Simulation summary

Task: estimate the r²SCAN result for Y6RhS5 (C2/m).
Answer: bare conduction-electron plasma energy E_p 2.35 eV, unscreened plasma energy (minimum over polarisation directions) 2.17 eV, position of the lowest plasmon resonance 12.68 eV, Q_LSP (−ε′/ε″) at 633 nm 0.33, solar absorptance of an opaque sample 52 % and daylight transmittance of a 10 nm film 52 %

Q: What does r²SCAN give for Pd₆CuSn intermetallic (No. 123)?
A: The bare conduction-electron plasma energy E_p is 4.97 eV, the unscreened plasma energy (minimum over polarisation directions) is 4.80 eV, the Q_LSP (−ε′/ε″) at 633 nm is 0.35, the solar absorptance of an opaque sample is 34 %, the daylight transmittance of a 10 nm film is 24 % and the spectral width of the hyperbolic regime is 0.00 eV.

Task: estimate the r²SCAN result for ordered Ta₂W₀.₅Mo₀.₅ (No. 123).
Answer: bare conduction-electron plasma energy E_p 6.69 eV, unscreened plasma energy (minimum over polarisation directions) 5.12 eV, position of the lowest plasmon resonance 23.24 eV, solar absorptance of an opaque sample 37 %, daylight transmittance of a 10 nm film 22 % and spectral width of the hyperbolic regime 0.00 eV

Q: What does r²SCAN give for ErRuGa₃ intermetallic (No. 221)?
A: The bare conduction-electron plasma energy E_p is 3.65 eV, the position of the lowest plasmon resonance is 16.95 eV, the solar absorptance of an opaque sample is 46 %, the daylight transmittance of a 10 nm film is 20 % and the avg. Im ε_inter for λ from 800 to 2500 nm is 22.

Q: What does r²SCAN give for FeRh₄ZnGa₂ intermetallic (No. 123)?
A: The bare conduction-electron plasma energy E_p is 4.37 eV, the unscreened plasma energy (minimum over polarisation directions) is 4.08 eV, the position of the lowest plasmon resonance is 14.50 eV, the solar absorptance of an opaque sample is 45 %, the daylight transmittance of a 10 nm film is 18 % and the spectral width of the hyperbolic regime is 0.00 eV.

Q: What does r²SCAN give for Ta₃Cr intermetallic (No. 71)?
A: The bare conduction-electron plasma energy E_p is 6.06 eV, the unscreened plasma energy (minimum over polarisation directions) is 4.76 eV, the position of the lowest plasmon resonance is 14.86 eV, the solar absorptance of an opaque sample is 37 %, the daylight transmittance of a 10 nm film is 20 % and the spectral width of the hyperbolic regime is 0.00 eV.

Task: estimate the r²SCAN result for Sr2Ga7Sn (P-4m2).
Answer: bare conduction-electron plasma energy E_p 5.54 eV, unscreened plasma energy (minimum over polarisation directions) 2.50 eV, position of the lowest plasmon resonance 12.72 eV, solar absorptance of an opaque sample 37 %, daylight transmittance of a 10 nm film 16 % and spectral width of the hyperbolic regime 0.23 eV

Task: estimate the r²SCAN result for MgTiRhZn (F-43m).
Answer: bare conduction-electron plasma energy E_p 4.16 eV, position of the lowest plasmon resonance 14.10 eV, Q_LSP (−ε′/ε″) at 633 nm 0.01, solar absorptance of an opaque sample 43 %, daylight transmittance of a 10 nm film 22 % and avg. Im ε_inter for λ from 800 to 2500 nm 29

Q: What does r²SCAN give for Ca₅Pd₂Ag intermetallic (No. 140)?
A: The bare conduction-electron plasma energy E_p is 2.88 eV, the position of the lowest plasmon resonance is 9.28 eV, the Q_LSP (−ε′/ε″) at 633 nm is 1.0, the solar absorptance of an opaque sample is 35 %, the daylight transmittance of a 10 nm film is 46 % and the spectral width of the hyperbolic regime is 0.00 eV.

Task: estimate the r²SCAN result for Cu₆Zn₂Al intermetallic (No. 12).
Answer: bare conduction-electron plasma energy E_p 8.49 eV, unscreened plasma energy (minimum over polarisation directions) 8.04 eV, position of the lowest plasmon resonance 12.89 eV, Q_LSP (−ε′/ε″) at 633 nm 2.1, solar absorptance of an opaque sample 20 % and daylight transmittance of a 10 nm film 42 %

Task: estimate the r²SCAN result for MnNiZn (Imm2).
Answer: bare conduction-electron plasma energy E_p 6.26 eV, unscreened plasma energy (minimum over polarisation directions) 5.89 eV, position of the lowest plasmon resonance 13.84 eV, solar absorptance of an opaque sample 42 %, daylight transmittance of a 10 nm film 30 % and spectral width of the hyperbolic regime 0.00 eV

Q: What does r²SCAN give for Zr₂Zn₃In intermetallic (No. 69)?
A: The bare conduction-electron plasma energy E_p is 3.22 eV, the unscreened plasma energy (minimum over polarisation directions) is 2.99 eV, the position of the lowest plasmon resonance is 14.60 eV, the solar absorptance of an opaque sample is 50 %, the daylight transmittance of a 10 nm film is 28 % and the spectral width of the hyperbolic regime is 0.00 eV.

Task: estimate the r²SCAN result for MgPtSn2 (P21/m).
Answer: bare conduction-electron plasma energy E_p 4.73 eV, unscreened plasma energy (minimum over polarisation directions) 3.82 eV, position of the lowest plasmon resonance 14.59 eV, Q_LSP (−ε′/ε″) at 633 nm 0.15, solar absorptance of an opaque sample 37 % and daylight transmittance of a 10 nm film 18 %

Task: estimate the r²SCAN result for ZrAgInSn intermetallic (No. 47).
Answer: bare conduction-electron plasma energy E_p 5.17 eV, unscreened plasma energy (minimum over polarisation directions) 4.75 eV, position of the lowest plasmon resonance 13.22 eV, solar absorptance of an opaque sample 43 %, daylight transmittance of a 10 nm film 19 % and spectral width of the hyperbolic regime 0.00 eV

Q: What does r²SCAN give for Ti₂MnNiPd₂Al₂ (No. 115)?
A: The bare conduction-electron plasma energy E_p is 3.54 eV, the unscreened plasma energy (minimum over polarisation directions) is 3.47 eV, the position of the lowest plasmon resonance is 16.06 eV, the solar absorptance of an opaque sample is 47 %, the daylight transmittance of a 10 nm film is 19 % and the spectral width of the hyperbolic regime is 0.00 eV.

Task: estimate the r²SCAN result for Ti₃Ta₃Sb₂ (titanium tantalum antimonide) (No. 155).
Answer: bare conduction-electron plasma energy E_p 3.53 eV, position of the lowest plasmon resonance 19.31 eV, solar absorptance of an opaque sample 43 %, daylight transmittance of a 10 nm film 19 %, spectral width of the hyperbolic regime 0.00 eV and avg. Im ε_inter for λ from 800 to 2500 nm 34

Q: What does r²SCAN give for MgAg₃Sn₂ intermetallic (No. 63)?
A: The bare conduction-electron plasma energy E_p is 5.48 eV, the unscreened plasma energy (minimum over polarisation directions) is 5.03 eV, the position of the lowest plasmon resonance is 10.60 eV, the Q_LSP (−ε′/ε″) at 633 nm is 0.98, the solar absorptance of an opaque sample is 24 % and the daylight transmittance of a 10 nm film is 19 %.

Q: What does r²SCAN give for Ca₂LaAu₆ intermetallic (No. 191)?
A: The bare conduction-electron plasma energy E_p is 4.53 eV, the unscreened plasma energy (minimum over polarisation directions) is 3.96 eV, the position of the lowest plasmon resonance is 8.33 eV, the Q_LSP (−ε′/ε″) at 633 nm is 0.41, the solar absorptance of an opaque sample is 41 % and the daylight transmittance of a 10 nm film is 44 %.

Q: What does r²SCAN give for SrCd2Ge2 (I4/mmm)?
A: The bare conduction-electron plasma energy E_p is 3.91 eV, the unscreened plasma energy (minimum over polarisation directions) is 3.67 eV, the position of the lowest plasmon resonance is 10.93 eV, the solar absorptance of an opaque sample is 49 %, the daylight transmittance of a 10 nm film is 25 % and the spectral width of the hyperbolic regime is 0.00 eV.

Q: What does r²SCAN give for SrPd₄SnAs₂ (strontium palladium tin arsenide) (No. 123)?
A: The bare conduction-electron plasma energy E_p is 4.59 eV, the unscreened plasma energy (minimum over polarisation directions) is 3.85 eV, the position of the lowest plasmon resonance is 13.36 eV, the Q_LSP (−ε′/ε″) at 633 nm is 0.46, the solar absorptance of an opaque sample is 42 % and the daylight transmittance of a 10 nm film is 42 %.

Task: estimate the r²SCAN result for Fe₄Al₃Si (iron aluminum silicide) (No. 123).
Answer: bare conduction-electron plasma energy E_p 2.87 eV, unscreened plasma energy (minimum over polarisation directions) 1.80 eV, position of the lowest plasmon resonance 20.24 eV, solar absorptance of an opaque sample 47 %, daylight transmittance of a 10 nm film 29 % and spectral width of the hyperbolic regime 0.00 eV

Q: What does r²SCAN give for MgIr₂Si (magnesium iridium silicide) (No. 225)?
A: The bare conduction-electron plasma energy E_p is 4.04 eV, the position of the lowest plasmon resonance is 21.25 eV, the solar absorptance of an opaque sample is 49 %, the daylight transmittance of a 10 nm film is 30 % and the avg. Im ε_inter for λ from 800 to 2500 nm is 26.

Q: What does r²SCAN give for HfNi₂As (hafnium nickel arsenide) (No. 194)?
A: The bare conduction-electron plasma energy E_p is 3.65 eV, the unscreened plasma energy (minimum over polarisation directions) is 2.79 eV, the position of the lowest plasmon resonance is 19.27 eV, the solar absorptance of an opaque sample is 52 %, the daylight transmittance of a 10 nm film is 27 % and the spectral width of the hyperbolic regime is 0.00 eV.

Task: estimate the r²SCAN result for Sc₂BiN (scandium bismuth nitride) (No. 129).
Answer: bare conduction-electron plasma energy E_p 1.60 eV, unscreened plasma energy (minimum over polarisation directions) 1.46 eV, position of the lowest plasmon resonance 15.05 eV, solar absorptance of an opaque sample 56 %, daylight transmittance of a 10 nm film 31 % and spectral width of the hyperbolic regime 0.00 eV

Task: estimate the r²SCAN result for L21-Ni₂TiAl.
Answer: bare conduction-electron plasma energy E_p 4.35 eV, position of the lowest plasmon resonance 16.42 eV, solar absorptance of an opaque sample 48 %, daylight transmittance of a 10 nm film 23 % and avg. Im ε_inter for λ from 800 to 2500 nm 25

Q: What does r²SCAN give for Hf₂Pd₂Cu₂InAl (No. 115)?
A: The bare conduction-electron plasma energy E_p is 4.03 eV, the unscreened plasma energy (minimum over polarisation directions) is 3.80 eV, the position of the lowest plasmon resonance is 13.61 eV, the Q_LSP (−ε′/ε″) at 633 nm is 0.25, the solar absorptance of an opaque sample is 48 % and the daylight transmittance of a 10 nm film is 38 %.

Q: What does r²SCAN give for ordered LaGa₁.₅Al₂.₅ (No. 72)?
A: The bare conduction-electron plasma energy E_p is 4.26 eV, the unscreened plasma energy (minimum over polarisation directions) is 3.96 eV, the position of the lowest plasmon resonance is 13.58 eV, the Q_LSP (−ε′/ε″) at 633 nm is 0.16, the solar absorptance of an opaque sample is 35 % and the daylight transmittance of a 10 nm film is 17 %.

Task: estimate the r²SCAN result for AgZnIn intermetallic (No. 156).
Answer: bare conduction-electron plasma energy E_p 9.17 eV, unscreened plasma energy (minimum over polarisation directions) 7.95 eV, position of the lowest plasmon resonance 10.47 eV, Q_LSP (−ε′/ε″) at 633 nm 1.3, solar absorptance of an opaque sample 14 % and daylight transmittance of a 10 nm film 19 %

Q: What does r²SCAN give for Ni₂PtSn intermetallic (No. 225)?
A: The bare conduction-electron plasma energy E_p is 6.37 eV, the position of the lowest plasmon resonance is 13.85 eV, the Q_LSP (−ε′/ε″) at 633 nm is 0.39, the solar absorptance of an opaque sample is 38 %, the daylight transmittance of a 10 nm film is 35 % and the avg. Im ε_inter for λ from 800 to 2500 nm is 20.

Q: What does r²SCAN give for Y₃ZnGa₃Ge₂ (yttrium zinc gallium germanide) (No. 189)?
A: The bare conduction-electron plasma energy E_p is 2.90 eV, the position of the lowest plasmon resonance is 14.68 eV, the solar absorptance of an opaque sample is 41 %, the daylight transmittance of a 10 nm film is 17 %, the spectral width of the hyperbolic regime is 0.00 eV and the avg. Im ε_inter for λ from 800 to 2500 nm is 38.

Q: What does r²SCAN give for YPdZnIn intermetallic (No. 216)?
A: The bare conduction-electron plasma energy E_p is 5.03 eV, the position of the lowest plasmon resonance is 12.79 eV, the Q_LSP (−ε′/ε″) at 633 nm is 0.88, the solar absorptance of an opaque sample is 40 %, the daylight transmittance of a 10 nm film is 39 % and the avg. Im ε_inter for λ from 800 to 2500 nm is 28.

Q: What does r²SCAN give for Y3AgAl8 (R3m)?
A: The bare conduction-electron plasma energy E_p is 3.05 eV, the unscreened plasma energy (minimum over polarisation directions) is 2.46 eV, the position of the lowest plasmon resonance is 14.30 eV, the Q_LSP (−ε′/ε″) at 633 nm is 0.08, the solar absorptance of an opaque sample is 36 % and the daylight transmittance of a 10 nm film is 16 %.